Calculated properties

With PBE, we obtain for a sheet of Ge2SSe [P21/m] (1 layer) (remark: doubtful: it includes the strain energy of another functional's geometry) a ΔEf of -0.2 eV atom⁻¹.
Calculations on a 2D slab of SbGaSe₂Te [R3m] (1 layer) with SevenNet-0 (machine-learned potential) (remark: doubtful: it includes the strain energy of another functional's geometry) yield a ΔEf of -0.3 eV atom⁻¹.
Calculations on AlFe₂Si [Fm-3m] with PBE (remark: doubtful: it includes the strain energy of another functional's geometry) yield a ΔEf of -0.4 eV atom⁻¹.
Calculations on ordered Mg₃Ga₀.₅Al₁.₅O₆ [Cm] with PBE yield a ΔEf of -2.6 eV atom⁻¹.
With PBEsol, we obtain for ordered Zn₀.₅Cd₀.₅Se [R3m] a ΔEf of -0.6 eV atom⁻¹.
Calculations on GaAlO₃ [Cm] with MACE-MPA-0 (machine-learned potential) yield a ΔEf of -2.6 eV atom⁻¹.
With optB86b-vdW, we obtain for Si₃GeSn₂ [Imm2] (remark: doubtful: it includes the strain energy of another functional's geometry) a ΔEf of 0.1 eV atom⁻¹.
With rev-vdW-DF2, we obtain for MoReS₂Se₂ [Cm] a ΔEf of -0.6 eV atom⁻¹.
Calculations on Ta₂Nb₄AsP₅ [Imm2] with LDA (remark: doubtful: it includes the strain energy of another functional's geometry) yield a ΔEf of -1.0 eV atom⁻¹.
Calculations on LiFeSSe [P3m1] with PET-OMat-S (machine-learned potential) yield a ΔEf of -0.5 eV atom⁻¹.
Calculations on ZnPO3 [R3] with SevenNet-0+D3(BJ) (machine-learned potential) yield a ΔEf of -1.6 eV atom⁻¹.
Calculations on A15 V₃Sn with AM05 yield a ΔEf of -0.1 eV atom⁻¹. In the lab, it shows a formation enthalpy of -66.9 kJ/mol, or -0.173 eV/atom (cubic, 298 K).